{"formula": "amorphous gallium zinc oxide with an atomic Ga:Zn ratio of 1:1", "case": "O atom (bonded to 1 Ga and 3 Zn; 3.33 Å from the defect) at an O vacancy (charge 0; the missing O was bonded to 1 Ga and 3 Zn; nearest metals Zn at 1.6 Å, Zn at 1.6 Å, Zn at 1.9 Å, Ga at 2.2 Å and Ga at 3.2 Å)", "xc": "HSE06 on r²SCAN geometries", "remark": "such values missed their lab check; a learned potential made the glass", "C_Q(¹⁷O) [MHz]": -2.58}
{"formula": "α-cristobalite SiO2(101) with 4.9 single silanols per nm²", "case": "reaction O-AlMeCl* + N2H4 → O-AlCl(NHNH2)* + CH4 (co-reactant's ligand exchange; following O-H* + AlMe2Cl → O-AlMeCl* + CH4; the grafted Al is bonded to one O and one OH of the surface), 1.63 nm² cell", "xc": "HSE06-D3(BJ)//r²SCAN+rVV10", "remark": "not checked against measurements; includes a rearrangement of the surface", "adsorption energy prior to reaction (negative values indicate binding) [eV]": -1.30}
{"formula": "Ta2Si", "sg": "I4/mcm", "case": "free-standing 1.6 nm thick (110) film, 15 atomic layers, both faces Ta-terminated and cut 0.75 Å above the next Si layer, 300 K, current along [1-1-1]", "xc": "r²SCAN", "remark": "not checked against measurements", "ballistic conductance per unit width at E − E_F = -0.2 eV [G₀/nm]": 10.8, "ballistic conductance per unit width at E − E_F = -0.1 eV [G₀/nm]": 11.8, "ballistic conductance per unit width at E − E_F = +0.1 eV [G₀/nm]": 8.59, "ballistic conductance per unit width at E − E_F = +0.2 eV [G₀/nm]": 8.75}
{"formula": "monoclinic HfO2", "case": "Vac(O)–Vac(O) complex, O sites: CN = 4 to Hf, d_avg = 2.20 Å, and CN = 4 to Hf, d_avg = 2.20 Å, M = 0 μB (q = 0), 1 μB (q = -1), metastable at q = 0", "xc": "r²SCAN + one-dimensional multiphonon theory with HSE06 coupling", "remark": "other routes probably dominate; such values missed their lab check badly, and real capture can be far faster", "electron capture cross section by direct multiphonon emission at 300 K for the defect in charge state 0 [cm²]": 4e-18}